- Ti₄IrAl in C2/m: r2SCAN meta-GGA average Bader volume per Ti atom 12.8 Å3, average Bader volume per Ir atom 25.1 Å3, average Bader volume per Al atom 18.4 Å3
- CaLaY₁₄ in Amm2: r2SCAN meta-GGA average Bader volume per Ca atom 18.2 Å3, average Bader volume per La atom 41.3 Å3, average Bader volume per Y atom 34.4 Å3
- Y₃PdN in Cmcm: r2SCAN meta-GGA average Bader volume per Y atom 17.6 Å3, average Bader volume per Pd atom 35.2 Å3, average Bader volume per N atom 16.8 Å3
- CaPdIrO₆ in P3̄1c: r2SCAN meta-GGA average Bader volume per Ca atom 12.3 Å3, average Bader volume per Pd atom 10.9 Å3, average Bader volume per Ir atom 10.8 Å3, average Bader volume per O atom 13.5 Å3